[r²SCAN+rVV10] Y adatom on free-standing graphene with a 21.8° tilt grain boundary of pentagon-heptagon pairs, relaxed adsorption geometry: Bader charge on the Y atom = 1.42 e, closest Y–C distance = 2.43 angstrom